When Ge-doped AlAs (F-43m, 6.25% of Al sites substituted, 1.4×10²¹ cm⁻³) (neutral dopants in a periodic supercell, undoped r2SCAN lattice parameters, without SOC) is calculated with LAK on r2SCAN geometries (remark: not checked against measurements; other states lie between the host-like edges), the calculated HOMO–LUMO gap of the doped supercell over the sampled k-points is 0.056 eV.
We ran ωB97M-V//ωB97X-D3(BJ) on the gas-phase dissociation LaCl3(thf)⁺ → LaCl3 + THF⁺ (thf: tetrahydrofuran) (remark: not checked against measurements) and found that its fragmentation energy at 0 K is 1.12 eV.
When an O atom (bonded to 4 In; 3.43 Å from the defect) at interstitial H (charge +1; as a hydroxyl; nearest metals Zn at 2.5 Å, In at 2.8 Å, In at 2.9 Å, In at 2.9 Å and In at 3.0 Å) in In-Ga-Zn oxide (amorphous, 10:1:1 metal atomic ratio) is calculated with LAK on r2SCAN geometries (remark: such values missed their lab check; a learned potential made the glass), the ¹⁷O quadrupolar coupling constant C_Q is -2.98 MHz.
When N incorporated on the O sublattice paired with N incorporated on the O sublattice in bixbyite yttria (charge +2, spin 1, about C2 symmetry, nucleus: O with 4 Y at 2.18 to 2.37 Å, 3.45 Å from the atom with the most spin, mean of 2 alike) is calculated with r2SCAN on HSE06 geometries, the ¹⁷O CQ is -1.15 MHz and the N↑ − N↓ in the atom's Voronoi cell is 0.015 electrons.
When gaseous Ir(CNMe) (name: (methyl isocyanide)iridium) is calculated with binary-encounter-Bethe (BEB) theory on G0W0 levels//ωB97X-D3(BJ) (remark: not checked against measurements), the total electron ionization (EI) cross-section maximum is 16.1 Å² and the electron energy at which the ionization cross section peaks is 66 eV.
When the band of the Si-O stretch of OH bonded to Si (mixed with the bend of OH bonded to Si; motion of the slab's own bonds; the higher in wavenumber of 2 such; one mode per cell) at the reacting site after the step O-H* + Si(nPr)Cl3 → O-Si(nPr)Cl2* + HCl on amorphous SiO2 slab bearing 4.1 OH per square nanometer of surface (A_cell = 1.5 nm²) is calculated with DFT-PBEsol (remark: one small patch, and a learned potential made the glass; the product may have lower forms), the mean bond distance of the stretching bonds is 1.637 angstrom.
When the reaction O-H* + Si2Cl6 → O-Si(SiCl3)Cl2* + HCl (first ligand exchange; SiCl3 = trichlorosilyl) on AlN(10-10) passivated with OH on Al and H on N, one on each top-layer atom (lateral cell area of 0.93 nm²) is calculated with transition-state theory on ωB97M-V//r2SCAN+rVV10 (remark: r2SCAN+rVV10 missed its lab check on barriers; a barrierless path may exist; a lower path may exist), the log₁₀ of the rate of crossing the barrier from the gas, per free site, in s⁻¹, at p = 1 Torr and T = 100 °C is 2.7, the log₁₀ of the rate of crossing the barrier from the gas, per free site, in s⁻¹, at p = 1 Torr and T = 200 °C is 2.0, the log₁₀ of the rate of crossing the barrier from the gas, per free site, in s⁻¹, at p = 1 Torr and T = 300 °C is 1.5, the log₁₀ of the rate of crossing the barrier from the gas, per free site, in s⁻¹, at p = 1 Torr and T = 400 °C is 1.2, the log10 of the rate coefficient in s⁻¹ for crossing the barrier out of the adsorbed state at 100 °C is 5.8 and the log10 of the rate coefficient in s⁻¹ for crossing the barrier out of the adsorbed state at 200 °C is 7.1.
When the reaction Ni(CH2CHCH2)(Cp)* + H* → Ni(CH2CHCH2)* + CpH* on Ni/Si-terminated NiSi(111) precovered with 2.6 H per nm² (lateral cell area: 1.16 nm²) is calculated with optB88-vdW//rev-vdW-DF2 (remark: the same calculation in rev-vdW-DF2 missed its lab check on clean surfaces' barriers; the layer rearranges into a higher form than its reference, and a lower one may exist; the clean surface's value is doubtful; the clean surface was searched harder than the layer; DFT didn't follow the whole path; it binds differently on the clean surface), the ΔΔE_TS (covered − clean, each vs. gas phase) is 0.28 eV.
When gaseous PCl2(OSiMe3) (name: dichloro(trimethylsiloxy)phosphine) is calculated with binary-encounter-Bethe (BEB) theory on G0W0 levels//ωB97X-D3(BJ) (remark: not checked against measurements), the total ionization cross section at an incident electron energy of 70 eV is 24.2 Å², the total ionization cross section at an incident electron energy of 100 eV is 23.3 Å², the total ionization cross section at an incident electron energy of 200 eV is 18.1 Å², the total ionization cross section at an incident electron energy of 500 eV is 10.5 Å² and the total ionization cross section at an incident electron energy of 1000 eV is 6.29 Å².
We ran r2SCAN+rVV10 on the reaction O-H* + In(NMe2)3 → O-In(NMe2)2* + HNMe2 (first ligand exchange) on hydroxylated α-Al2O3(0001) (15.3 bridging OH nm⁻²) (lateral cell size 1.37 nm²) and found that its post-reaction HOMO level of the slab relative to E_vac (any gaseous by-product removed) is -4.44 eV, its E_LUMO − E_vac of the slab after reaction, with any gaseous byproduct removed is -1.05 eV and its outward dipole moment change Δμ per cell after the reaction step, relative to the surface before it, excluding any gas-phase product is -0.36 e Å.
We ran DD-r2SCAN on Mg incorporated on the Hf sublattice paired with Ti incorporated on the Hf sublattice in m-hafnia (ground-state configuration in each charge state) (remark: not checked against measurements) and found that its P_min (q = 0), lowest principal value of the elastic dipole tensor Pij (P > 0 for expansion) is -13.8 eV, its intermediate eigenvalue of the elastic dipole tensor in charge state 0 (positive for lattice expansion) is -7.4 eV and its P1 in the 0 charge state (elastic dipole principal values ordered P1 ≥ P2 ≥ P3, positive for dilatation of the crystal) is -2.8 eV.
We ran PBEsol on r2SCAN geometries on W migration by the vacancy mechanism in HfC (space group Fm-3m) (on Hf's site, paired with a vacancy of Hf) (remark: the same calculation in r2SCAN missed its lab check; a lower path may be missing) and found that its Q at fixed vacancy concentration is 5.52 eV.
When an ordered alloy with N substituting for 1 of 8 As atoms in GaAs (gallium arsenide) (space group F-43m, No. 216) (cell formula Ga8As7N, SG F-43m, charge 0, tensile axis [111], other σij = 0) is calculated with DFT-r2SCAN (remark: the structure may change to another form before the highest stress), the ε_trans along [1-10] at ε_axial = +20.3% is -1.4 % and the ε_trans along [1-10] at ε_axial = +21.6% is -1.4 %.
We ran RPBE//r2SCAN+rVV10 on the reaction Hf* + 4 F* + 4 SiCl4(g) → Hf vacancy + HfCl4(g) + 4 SiFCl3(g) at a top Hf atom (originally bonded to 6 F) on HfF4 (-111) (A = 1.78 nm² per surface cell) (remark: r2SCAN+rVV10 missed its lab check on which materials etch) and found that its overall reaction energy, normalised to the number of atoms removed is 0.21 eV.
We ran ωB97M-V/SMD//B3LYP-D4 on the second transition state in the aqueous cleavage of the Si-N bond of Si(OPO(OH)2)(OH)2-NHSiH3 (a cluster model of nitride in phosphoric acid) by HO2⁻ (keeping its O-O bond) (3 further explicit waters, etchant at 1 mol/L, associative path; at this point: Si-N breaks) and found that its WBI of the Si–N bond to the leaving group is 0.15, its intrinsic atomic orbital partial charge on the central silicon atom is 1.90 e and its leaving-nitrogen IAO charge is -0.99 e.
When diffusion of the pair of substitutional C and a vacancy on N sites along the Σ3 (111)[1-10] symmetric tilt grain boundary in rock-salt TiN is calculated with DFT-PBEsol (remark: not checked against measurements), the energy barrier to migration along [1-10] is 3.94 eV, the energy barrier to migration along [11-2] is 3.94 eV, the lowest-direction migration energy relative to bulk is -0.48 eV and the migration barrier in the easiest direction minus the bulk's, plus the segregation energy is -0.60 eV.
We ran DFT-r2SCAN on a neutral vacant Si site in TiSi2 (titanium disilicide) (space group Cmcm, No. 63) (rich limits from the elemental reference phases or the onset of spontaneous vacancy formation, neglecting secondary compound phases) (remark: not checked against measurements) and found that its formation energy under Ti-rich conditions is 0.00 eV and its formation energy under Si-rich conditions is 0.71 eV.
We ran transition-state theory on RPBE//r2SCAN+rVV10 on the reaction SiH4(g) → SiH3* + H* (dissociative adsorption; SiH3 goes to the Ge atom and H to the B atom) at the two atoms of one dimer (bare Ge and bare B) on bare Ge(001)-2×1 surface (lateral cell area of 2.56 nm²) (remark: r2SCAN+rVV10 missed its lab check on barriers; a higher saddle may lie on the way; the saddle covers only a later part of the step) and found that its log₁₀ of the rate of crossing the barrier from the gas, per free site, in s⁻¹, at p = 1 Torr and T = 400 °C is 1.8 and its log₁₀ of the rate of crossing the barrier from the gas, per free site, in s⁻¹, at p = 1 Torr and T = 500 °C is 1.9.
When an O atom (bonded to 4 In; 3.10 Å from the defect) at interstitial H (charge +1; as a hydroxyl; nearest metals In at 2.4 Å, In at 2.7 Å, In at 2.7 Å, In at 2.8 Å and In at 2.8 Å) in amorphous In2O3 (a-In2O3) is calculated with HSE06 on r2SCAN geometries (remark: such values missed their lab check; a learned potential made the glass), the ¹⁷O quadrupolar coupling constant C_Q is 2.14 MHz.
When a Ge atom (bonded to 3 Si at 2.40 to 2.67 Å and 1 Ge at 2.52 Å; 2.1 Å from the defect's centre; 6.0 Å into the Si0.5Ge0.5 from the interface) at a Ge vacancy (charge -2; 4.9 Å into the Si0.5Ge0.5 from the interface) in a stack of coherent Si0.5Ge0.5/Si(001) heterostructure with Si0.5Ge0.5 strained to the substrate is calculated with HSE06 ΔSCF (remark: atoms' shifts narrowly missed their lab check; one small model of the interface), the ΔEB(Ge 2p) relative to the same atom in the defect-free system is -0.91 eV.
We ran RPBE on Cl diffusion along the coherent interface of Rh(111) with Ru(0001) (CSL-type match of 1:1 surface cells, in-plane rotation 0°, Ru strain -0.6% and -0.6%) (remark: the same calculation in r2SCAN missed its lab check; an idealized interface) and found that its energy of the segregated solute minus that at its most stable site in bulk Rh is -0.13 eV.
When an O atom (bonded to 2 Ga and 1 Zn; 2.85 Å from the defect) at an O vacancy holding two H (charge +2; as one H on metal and a hydroxyl; the missing O was bonded to 1 In, 1 Ga and 1 Zn; nearest metals Zn at 1.9 Å, Ga at 2.1 Å, In at 2.9 Å, Ga at 3.3 Å and Ga at 3.3 Å) in amorphous In-Ga-Zn oxide (In:Ga:Zn = 1:2:1) is calculated with LAK on r2SCAN geometries (remark: such values missed their lab check; a learned potential made the glass), the ¹⁷O quadrupolar coupling constant C_Q is 4.59 MHz.
When In on 1L 1T-SnS2 (one adsorbed atom) is calculated with transition-state theory on PBEsol with r2SCAN+rVV10's prefactor (remark: the same calculation in r2SCAN+rVV10 missed its lab check on barriers), the surface-diffusion hop rate per path, lowest-barrier direction, 25 °C is 3.7e+09 s⁻¹, the surface-diffusion hop rate per path, lowest-barrier direction, 100 °C is 1.2e+10 s⁻¹ and the surface-diffusion hop rate per path, lowest-barrier direction, 250 °C is 4.4e+10 s⁻¹.
We ran RPBE on r2SCAN geometries on an extra Nb atom in amorphous W2C (relaxed from the largest voids, mean over sites) (remark: the same calculation in r2SCAN missed its lab check; a learned potential made the glass; some hops end in hardly any well; single hops understate the barrier to diffusion) and found that its migration barrier of the lowest-energy single hop, relative to its starting site is 2.63 eV.